First-principles data

InAlAsSb (space group #156), (112̄0) face, film 4.3 angstroms in thickness by HSE06 → calculated smallest valence-to-conduction band gap at the same k-point 2.316 eV
AgInSe₂ (space group #166) by HISS → calculated largest energy gap near the Fermi level 0.691 eV, calculated HOMO-LUMO energy gap ΔEHL 0.691 eV [measured: AgInSe2 (I-42d): band gap = 1.18 eV]
CrFe2Al (space group P4/mmm), W substituting for Cr, 1 in 8 by PBEsol (remark: doubtful) → net spin magnetisation per cell 0.000 μB
MgIn₂Se₄ (space group #121), (101) face, film 15.5 angstroms in thickness by HSE12 → ionization energy 6.75 eV
TaNbNi₂Al₄ (space group #8) by PBEsol → density of states N(E) averaged over approximately EF ± 0.2 eV 0.750 states/eV per atom, Voigt–Reuss–Hill shear modulus 54.18 GPa, Young's modulus (Voigt–Reuss–Hill average) 145.3 GPa, ν_VRH 0.341, polycrystalline longitudinal sound velocity 5.588 km s⁻¹, aggregate shear-wave velocity VS 2.745 km s⁻¹
RuCuAl₄ (space group #123), (101) face, film 10.0 angstroms in thickness by PBEsol → electron work function 4.32 eV
AuSn (space group #62), (100) face, film 17.3 angstroms in thickness by r²SCAN → density of states N(E) averaged over approximately EF ± 0.2 eV 0.444 states/eV per atom
Tl3AsSeS2 (space group Cm) by PBEsol (remark: doubtful) → average electronic part of the relative permittivity 12.78, mean long-wavelength refractive index 3.574
Ga2SbBi (space group I-42d) by HSE06 → calculated band gap 0.00 eV
Cu2CdSiS2Se2 (space group Fmm2), (110) surface, 13.9 Å film by r²SCAN → average nearest-neighbor distance 2.268 Å, geometric slab thickness excluding atomic radii 13.73 Å, min. internuclear distance 2.044 Å
Au₃In₂Bi (space group #63) by HSE06 → calculated band gap 0.00 eV
Li2NiO2, (0001) film, about 10 Å thick, with Ag for the outermost Li by AM05 → net magnetization 0.31 μ_B/atom
MgPtO₃ (space group #161) by r²SCAN → hole effective mass mh* harmonically averaged over directions 1.710 m0
CdPSe₂S (space group #12), 2D form, 1L nanosheet by r²SCAN+D3(BJ)-ATM → cleaving energy 0.22 J/m²
GaAl₆Sb₇ (space group #160) by HSE06 → calculated largest energy gap near the Fermi level 1.385 eV, calculated HOMO-LUMO energy gap ΔEHL 1.385 eV
Co3Pt2Al (space group P4/mmm), (101) surface, 10.4 Å film by PBEsol → density of states N(E) averaged over approximately EF ± 0.2 eV 1.214 states/eV per atom, spin polarization near the Fermi level -51.63 %, maximum atom-resolved spin moment 1.968 μB